Simulation summary

| compound | symmetry | theory | result |
|---|---|---|---|
| HfCs2Cl8 | No. 12 | r2SCAN+rVV10 shifted to the HSE06 gap | refractive index n in the crystallographic c direction at λ = 589 nm 1.70; refractive index for 589 nm light polarised parallel to the b-axis 1.70; refractive index at 589 nm normal to the bc plane 1.92 |
| ReKCs4O6 | No. 12 | r2SCAN shifted to the HSE06 gap | refractive index at 589 nm normal to the bc plane 2.04; refractive index for 589 nm light polarised parallel to the b-axis 2.05; refractive index n in the crystallographic c direction at λ = 589 nm 2.06 |
| NH4PH2S2 | No. 67 | r2SCAN+rVV10 shifted to the HSE06 gap | RI at 589 nm (along a) 1.79; refractive index for 589 nm light polarised parallel to the b-axis 2.23; refractive index n in the crystallographic c direction at λ = 589 nm 1.93 |
| CoCsIO6 | No. 149 | r2SCAN shifted to the HSE06 gap | refractive index perpendicular to the c axis at 589 nm 2.06; refractive index n in the crystallographic c direction at λ = 589 nm 1.85 |